Calculated properties

crystal	symmetry	case	method	remark	result	experiment
Ti$_{2}$ZrCN$_{2}$	I4/mmm, #139	-	GGA-PBEsol	-	lattice parameter a 3.118 angstrom; lattice parameter c 12.98 angstrom	-
BaSr$_{4}$Ta$_{2}$Nb$_{2}$O$_{15}$	P3m1, #156	-	vdW-DF	doubtful: it includes the strain energy of another functional's geometry	ΔH$_{mix}$ relative to Ba$_{5}$Ta$_{2}$Nb$_{2}$O$_{15}$ (P$\bar{3}$m1) and Sr$_{5}$Ta$_{2}$Nb$_{2}$O$_{15}$ (P$\bar{3}$m1) -2.253 meV/atom	-
Y$_{2}$GeI$_{2}$	R$\bar{3}$m, #166	neutral vacancy on the iodine sublattice (V$_{\mathrm{I}}$), 35-atom host supercell, chemical potentials taken from the elemental phases	DFT-LDA	doubtful: it includes the strain energy of another functional's geometry	defect formation enthalpy ΔH$_{f}$ 3.30 eV	-
SnGeS$_{2}$	P2$_{1}$/m, #11	2D slab, 2 monolayers	HSE06@PBE	-	electron affinity 3.71 eV	-
beta-gallium(III) selenide	-	neutral vacancy on the selenium sublattice (V$_{\mathrm{Se}}$) (site 3 of 3), 30-atom supercell	HSE06 hybrid DFT	-	calculated max. energy gap near E$_{F}$ 2.146 eV; calculated HOMO-LUMO energy gap ΔE$_{HL}$ 2.146 eV	undoped Ga2Se3 (β, Cc): band gap 2.04 eV (77 K, indirect, electroabsorption)
BaAl2	Fd-3m	neutral C interstitial, 24-atom cell	r2SCAN meta-GGA	-	DOS within ~0.4 eV of E$_{F}$ 0.403 states/eV per atom	-
Ge3C5	P-43m	Si substituting for Ge, 1 in 24	GFN1-xTB (tight binding)	-	calculated max. energy gap near E$_{F}$ 2.356 eV; calculated HOMO-LUMO energy gap ΔE$_{HL}$ 2.356 eV	-
iron	Fm$\bar{3}$m, #225	(111) face, film thickness 3.9 Å	GGA-PBEsol	doubtful	average nearest-neighbor distance ⟨d$_{NN}$⟩ 2.273 angstrom; slab thickness d between the centres of the outermost atoms 1.799 angstrom; smallest interatomic separation 2.273 angstrom	-